Computed values

| compound | symmetry | experiment | method | remark | result |
|---|---|---|---|---|---|
| NiSb2(010) (Pnnm)/MoN(11-20) (P63mc), lattice match 3 | - | - | r²SCAN+rVV10 | - | work per unit area to separate the interface into two free surfaces 1.75 J/m^2; shortest distance across the interface 2.68 Å; contact potential V_c 0.822 eV |
| Cr3C2(001) (Pnma)/AgAlTe2(103) (I-42d) | - | - | r²SCAN+rVV10 | this method failed a lab check: work of separation | work per unit area to separate the interface into two free surfaces 2.02 J/m^2 |
| rhombohedral Hf4CN3 | R-3m, rhombohedral | - | r2SCAN | - | bulk elastic modulus 271 GPa |
| YH2(111) (Fm-3m)/Cu(110) (Fm-3m), lattice match 3 | - | - | r²SCAN+rVV10 | - | work per unit area to separate the interface into two free surfaces 1.90 J/m^2; shortest distance across the interface 1.70 Å; contact potential V_c -1.56 eV |
| I4/m Ba2CaWO6(001) on Pm-3m BaSnO3(100) | - | - | r²SCAN+rVV10 | - | work per unit area to separate the interface into two free surfaces 3.00 J/m^2; shortest distance across the interface 1.98 Å; dipole-induced potential shift at the interface -1.89 eV |
| HfS2(0001) (P-3m1)/InPS4(100) (I-4) | - | - | r²SCAN+rVV10 | - | work per unit area to separate the interface into two free surfaces 0.145 J/m^2; shortest distance across the interface 3.33 Å; dipole-induced potential shift at the interface 0.0905 eV |
| SrTiO3/BaTiO3 on KNbO3(001) | - | the interface of SrTiO3 with BaTiO3: valence band offset = 0 eV (in size) | a dielectric-dependent hybrid + SOC | - | valence band discontinuity ΔE_v (positive if higher in SrTiO3) -0.0219 eV; calculated band gap E_g of SrTiO3 3.36 eV; calculated band gap E_g of BaTiO3 3.18 eV |
| SmRh(100) (Pm-3m)/Mo2B(001) (I4/mcm) | - | - | r²SCAN+rVV10 | - | work per unit area to separate the interface into two free surfaces 4.69 J/m^2; shortest distance across the interface 2.32 Å; contact potential V_c -0.896 eV |